Simulation summary

* GeSiN2O (Cc), (010) surface plane, 5.6 Å thick film: HSE06@PBE electron affinity χ 3.82 eV
* barium magnesium germanide BaMgGe (P4/nmm): BLYP DOS near EF (about ±0.2 eV) 0.108 states/eV per atom
* monoclinic TaTe2 (C2/m), neutral O at an interstitial site, 27-atom supercell: PBE+D3(BJ) largest host-atom relaxation distance 0.594 Å
* InAl4P3As2 (Cm), (010) surface, 4.0 Å film: PBE+D3(BJ) E_vac − E_VBM 5.72 eV
* iron boride FeB (Pnma), (001) surface plane, 7.9 Å thick film: GGA-PBE workfunction 4.75 eV; vs observed: FeB (Pnma): work function = 3.6 eV
* yttrium scandium nitride YSc4N5 (C2/m), (100) surface plane, 18.6 Å thick film: GGA-PBEsol E_vac − E_VBM 3.84 eV
* GaAl5P3Sb3 (P1), neutral Ga antisite on the P site (next to 2 Al and 2 Ga), pure-element reservoirs, 24-atom supercell: r2SCAN+rVV10 (remark: doubtful: it includes the strain energy of another functional's geometry) energy of formation 1.98 eV
* vanadium tantalum selenide VTaSe4 (P-6m2), Sb replacing Se (next to 3 V), doped with 25% antimony and biaxially strained by -0.8% in the (0001) plane: PBE+D3(BJ) lattice parameter a 3.348 Å, cell length c 12.65 Å, mean distance between the dopant and its 3 nearest neighbours 2.834 Å, volume change per atom 4.220 %